formula & space group & case & functional & remark & formation energy [eV] \\
\hline
La2Rh4CuSn3 intermetallic & P-4m2, no. 115 & neutral vacancy on the Sn sublattice (4-fold site), 30 atoms per supercell, pure elements as reference & DFT (r2SCAN) & - & 2.1 \\
barium copper germanide (Ba2CuGe3) & Fmmm, no. 69 & neutral vacancy on the Ba sublattice (next to 2 Cu and 10 Ge), 24 atoms per supercell, pure elements as reference & DFT (r2SCAN) & - & 3.6 \\
potassium lithium iridium oxide (K3LiIrO4) & C2/c, no. 15 & neutral vacancy on the K sublattice (9-fold site), 36 atoms per supercell, pure elements as reference & r2SCAN+D3(BJ)-ATM & - & 2.7 \\
LaMn4Al8 intermetallic & I4/mmm, no. 139 & neutral interstitial La, 26 atoms per supercell, pure elements as reference & DFT (r2SCAN) & not the ground state; doubtful & 5.5 \\
tantalum niobium nitride (Ta6NbN7) & Amm2, no. 38 & neutral vacancy on the N sublattice (site 4 of 4), 28 atoms per supercell, pure elements as reference & vdW-DF & doubtful: it includes the strain energy of another functional's geometry & 4.9 \\
TaMnCo2 intermetallic & Fm-3m, no. 225 & neutral vacancy on the Mn sublattice, 32 atoms per supercell, pure elements as reference & DFT (PBEsol) & - & 2.0 \\
HgZn2S2Se & R3m, no. 160 & neutral Zn-on-Hg antisite defect, 24 atoms per supercell, pure elements as reference & hybrid DFT (HSE06) & doubtful: it includes the strain energy of another functional's geometry & -1.5 \\
Sr3Pd7In2 intermetallic & C2/m, no. 12 & neutral vacancy on the In sublattice, 36 atoms per supercell, pure elements as reference & DFT (PBEsol) & - & 1.6 \\
AgCuAl4 & P3m1 & neutral Ag-on-Al antisite (site 4 of 4), 24-atom cell, from the pure elements & DFT (PBEsol) & - & 0.0 \\
LaNiSiN & P4/nmm, no. 129 & neutral vacancy on the Ni sublattice, 32 atoms per supercell, pure elements as reference & DFT (PBEsol) & - & 2.2 \\
Ga7PAs2Sb4 & Imm2, no. 44 & neutral vacancy on the Ga sublattice (site 6 of 7), 28 atoms per supercell, pure elements as reference & DFT (r2SCAN) & doubtful & 3.5 \\
Zr5CN4 & Immm, no. 71 & neutral vacancy on the Zr sublattice (site 3 of 3), 30 atoms per supercell, pure elements as reference & DFT (PBEsol) & - & 5.0 \\
Ga6Al2P3As5 & Pm, no. 6 & neutral vacancy on the As sublattice (site 1 of 5), 32 atoms per supercell, pure elements as reference & MACE-MPA-0 (machine-learned potential) & - & 2.7 \\
Au3Ag2In & Pmmn & neutral In-on-Ag antisite, 24-atom cell, from the pure elements & DFT (PBEsol) & - & 0.2 \\
AlNbCN & P3m1, no. 156 & neutral N-on-Al antisite defect (next to 4 C), 36 atoms per supercell, pure elements as reference & PET-OMat-S (machine-learned potential) & - & 4.8 \\
Sc4InC2S & P-6m2, no. 187 & neutral S-on-In antisite defect, 32 atoms per supercell, pure elements as reference & DFT (PBEsol) & - & -1.2 \\